Computed values

Crystal & Symmetry & Method & Result \\
\hline
Y3S2 & R-3c & r2SCAN meta-GGA & Y 4d projected DOS at the Fermi level (states/eV per Y atom) 0.72; S 3p projected DOS at the Fermi level (states/eV per S atom) 0.040 \\
LuCrF6 & Fm-3m & HSE06 hybrid DFT & calculated energy band gap 6.06 eV \\